Calculated properties

At the r2SCAN+D3(BJ) level, TiRuIr2O8 (space group Imm2) shows an energy of formation of -1.6 eV/atom.